formula  symmetry  case  method  calculated band gap [eV]  experiment
tetragonal Sr2ZrSnO6  No. 123  -  WC  2.22  -
monoclinic PtZrSe3Te  No. 6  -0.75% [001] uniaxial strain  r2SCAN+rVV10  0.00  -
monoclinic In2Al4AsPSb4  No. 8  +1.12% shear, axes [001] and [010]  HSE  0.30  -
triclinic C12H12N2Se2  No. 2  -  HLE17  2.32  -
orthorhombic PbSnTe2  No. 38  -  HSE  0.56  -
tetragonal CaRh2Sn7  No. 139  -  HSE  0.00  -
trigonal HfPt3Se5Te3  No. 156  -  rev-vdW-DF2  0.00  -
orthorhombic ZrTaV6  No. 38  -  HSEsol  0.00  -
cassiterite (tin dioxide)  -  -0.8% [110] uniaxial strain  HISS  4.45  unstrained SnO2 (rutile, P42/mnm): band gap = 3.7 eV (0 K)
orthorhombic Hf2BAs  No. 63  -  SCAN+rVV10  0.00  -
SnHfMoS6  P3m1  at 6 GPa  HSE  0.00  -
Al3BAs3Sb  Amm2  -3% uniaxial strain along [001], other dimensions held  r2SCANh  1.48  -
TaTiSi  P4/nmm  on the lattice of ZrTiSi  mBEEF  0.00  -
hexagonal W3Se2Te4  No. 187  +2% biaxial (0001) strain at constant perpendicular cell length  rev-vdW-DF2  0.31  -
andalusite (Al2SiO5)  -  +5.4% shear, axes [100] and [001]  optPBE-vdW  4.95  unstrained Al2SiO5 (andalusite, Pnnm): band gap = 9.2 eV (300 K, normal-incidence specular reflectance)
Ta3MoC4  Pm-3m  -  HSE  0.00  -